Simulation summary

Crystal & Symmetry & Case & Functional & Remark & Change in the work of rigid separation from the pure host value, per ruthenium atom [eV] & Maximum traction under rigid separation [GPa] & Relative change in cohesive strength (peak traction) vs. the pure crystal [%] \\
\hline
rhodium (Rh) & Fm$\bar{3}$m & cleavage along a (111) plane doped with Ru at Rh sites, ruthenium sheet concentration 4.0/nm², equivalent to 1 in every 4 primitive planar cells, neutral supercell, split at an interlayer distance of 2.19 Å & DFT-r2SCAN & not checked against measurements; may be of another magnetic state; r2SCAN probably overstates the clean faces' magnetism & 0.31 & 36.0 & 4.3 \\